## free-standing (010) slab of polar orthorhombic (Pca21) Hf0.5Zr0.5O2 with 6 cation layers, bare slab strained biaxially to -1.5%, with c as the polar axis and Hf planes alternating with Zr planes
PBEsol on r2SCAN+rVV10 geometries results
remark: not checked against measurements
surface energy (mean of both faces, relative to the equally strained crystal): 1.9 J/m2
energy relative to the bulk monoclinic (P21/c) phase without strain: 575.0 meV per cation
energy of the equally strained crystal that it was cut from relative to the bulk monoclinic (P21/c) phase without strain: 71.2 meV per cation
magnitude of the difference between its faces' vacuum levels: 0.00 eV

## AlAs (aluminum arsenide), Pd interstitial (Pd_{i})
HSE06 results
distance from the Pd atom to its nearest neighbour, Al (charge +1): 2.54 Å
distance from the Pd atom to its nearest neighbour, As (charge 0): 2.51 Å

## HNEtMe adsorbed on bare Cu(111), undissociated, 1.14 molecules/nm²
r2SCAN+rVV10 results
deformation energy of the surface: 0.10 eV
deformation energy of the adsorbate: 0.09 eV
interaction energy of the deformed adsorbate and surface: -1.26 eV
nonlocal dispersion term of the adsorption energy: -0.40 eV

## amorphous In-Ga-O with In:Ga = 2:1, Ga atom (bonded to 4 O; 2.93 Å from the defect) at interstitial H (charge -1; as H on metal; nearest metals In at 1.9 Å, Ga at 2.4 Å, In at 2.6 Å, Ga at 2.9 Å and In at 3.0 Å)
LAK on r2SCAN geometries results
remark: such values missed their lab check; a learned potential made the glass; usually not the lowest form at this charge
quadrupole coupling C_Q of ⁷¹Ga: 14.2 MHz

## bare, unpassivated (110) NiAl, N atom (bonded to 2 C and Sn) of intact adsorbed Sn(NMe2)4, adsorption density 1.08 nm⁻²
r2SCAN ΔSCF on r2SCAN+rVV10 geometries results
remark: its lab check passed, but had no case like this; partly dissociated, with a bond stretched by over 18%; the hole is probably overscreened in this small cell; a charge-transfer final state, so the main line may lie higher
core-level N 1s binding energy (from the Fermi level, calibrated to one measured line): 398.10 eV

## NbAs (niobium arsenide) (No. 109), glide by [100] on the (010) slip plane, slip between atomic layers separated by 1.73 Å
RPBE on r2SCAN geometries results
remark: not checked against measurements
unstable stacking fault energy (relaxed only along the normal): 2091 mJ/m²

## reaction BH3(AsH3)(g) + e⁻ → BH2(AsH3)⁻(g, rearranged) + H(g)
r2SCAN-D4//ωB97X-D3(BJ) results
remark: not checked against measurements
thermochemical threshold energy at 0 K: 0.54 eV

## short-circuited TiN(111)/wz-AlN(0001)/TiN(111) heterostructure with each electrode terminated by its Ti plane, single-domain slab with 8 cation planes, rock-salt-structured TiN strained to match it, abrupt contacts, planes indexed in the direction of the polarization
r2SCAN+rVV10 results
remark: not checked against measurements
density of states at the Fermi level in cation plane 7: 0.0014 per eV per cation
density of states at the Fermi level in cation plane 8: 0.0038 per eV per cation